Calculated properties

1. Ge₃SeS₂ (space group P2₁/m), vanadium incorporated on the Ge sublattice, at (0.26, 0.25, 0.49) on a 2e lattice site: DFT-HSE06 charge-state transition level (0/-2) referenced to the VBM 0.84 eV, charge-state transition level (0/-2) under the CBM 0.06 eV
2. BaBiBS₄ (space group C2/m), B vacancy: DFT-HSE06 (remark: further charges may be stable) charge-state transition level (+3/+1) referenced to the VBM 1.07 eV, charge-state transition level (+3/+1) under the CBM 1.71 eV, charge-state transition level (+1/-1) referenced to the VBM 1.71 eV, charge-state transition level (+1/-1) under the CBM 1.08 eV, charge-state transition level (-1/-3) referenced to the VBM 1.89 eV, charge-state transition level (-1/-3) under the CBM 0.90 eV
3. CaMgSe₂ (space group R-3m), Br incorporated on the Se sublattice: r2SCAN with HSE06 band edges charge-state transition level (+1/0) referenced to the VBM 3.33 eV, charge-state transition level (+1/0) under the CBM 0.03 eV
4. rock-salt SrSe (space group Fm-3m), Y on Sr's site: DFT-HSE06 (remark: further charges may be stable) charge-state transition level (+1/0) referenced to the VBM 3.02 eV, charge-state transition level (+1/0) under the CBM 0.05 eV